Calculations on a neutral germanium vacancy defect (8-fold site) in hexagonal Hf5Ge4 (P63/mcm) (36-atom simulation cell) with GGA-PBEsol yield a DOS near EF (about ±0.4 eV) of 0.481 states/eV per atom.

Calculations on a zinc-on-gallium substitution in tetragonal ordered In0.5Ga0.5Sn (P4/mmm) (1-in-8 replacement) with r2SCAN meta-GGA (remark: doubtful: the cells may differ in a second way, such as a distortion that only some of them made, so their differences needn't come from the stated change) yield a DOS near EF (about ±0.4 eV) of 0.456 states/eV per atom.

Calculations on a sulfur-on-selenium substitution in hexagonal TiSe (P-6m2) (1-in-18 replacement) with HSE06 hybrid DFT yield a DOS near EF (about ±0.4 eV) of 0.167 states/eV per atom.

With HSE06 hybrid DFT, we obtain for a neutral As-on-P antisite in Sc4PAsSb2 (P2/m) (32-atom cell) a DOS near EF (about ±0.4 eV) of 0.136 states/eV per atom.